DFT results

Task: estimate the a collision-limit estimate on PBE0-D3(BJ) result for the gas-phase reaction SiMe3I → SiMe3 + I (remark: not checked against measurements).
Answer: maximum possible log10 k∞ at 200 °C, k∞ in s⁻¹ -19.9, maximum possible log10 k∞ at 300 °C, k∞ in s⁻¹ -13.6 and maximum possible log10 k∞ at 400 °C, k∞ in s⁻¹ -9.1

Task: estimate the a collision-limit estimate on ωB97M(2)//PBE0-D3(BJ) result for the gas-phase reaction AsCl2(NCO) → AsCl2 + NCO (remark: not checked against measurements).
Answer: maximum possible log10 k∞ at 200 °C, k∞ in s⁻¹ -17.3, maximum possible log10 k∞ at 300 °C, k∞ in s⁻¹ -11.1 and maximum possible log10 k∞ at 400 °C, k∞ in s⁻¹ -6.7